r2SCAN + dilute-defect thermodynamics run on Al2Ti (Cmmm), Al vacancy, the 4j Al site, with the a axis shorter than b (remark: not checked against measurements) finished: effective formation energy at low temperature (stoichiometric crystal) = 2.36 eV
r2SCAN + dilute-defect thermodynamics run on HfSi (No. 62), interstitial Si (Si_i) (remark: not checked against measurements) finished: effective formation energy at low temperature (stoichiometric crystal) = 4.93 eV
r2SCAN + dilute-defect thermodynamics run on ZrAl (Cmcm), Zr on Al's site (remark: not checked against measurements) finished: effective formation energy at low temperature (stoichiometric crystal) = 1.34 eV
r2SCAN + dilute-defect thermodynamics run on TiSi (No. 62), antisite Si on the Ti sublattice (Si_Ti) (remark: not checked against measurements) finished: effective formation energy at low temperature (stoichiometric crystal) = 3.70 eV
r2SCAN + dilute-defect thermodynamics run on Al3Hf (I4/mmm), Hf on Al's site, the 4d Al site, D022 structure (remark: not checked against measurements) finished: effective formation energy at low temperature (stoichiometric crystal) = 1.44 eV
PBEsol + dilute-defect thermodynamics run on ScAl (Pm-3m), Sc on Al's site (remark: not checked against measurements; it's magnetic in only some functionals) finished: effective formation energy at low temperature (stoichiometric crystal) = 0.77 eV
RPBE + dilute-defect thermodynamics run on TiSi2 (No. 70), Ti vacancy (V_Ti), axes labelled so that c > b > a (remark: not checked against measurements) finished: effective formation energy at low temperature (stoichiometric crystal) = 2.26 eV
RPBE + dilute-defect thermodynamics run on Pt2Al3 (No. 164), Al vacancy (V_Al), Al 2d site (remark: not checked against measurements) finished: effective formation energy at low temperature (stoichiometric crystal) = 1.84 eV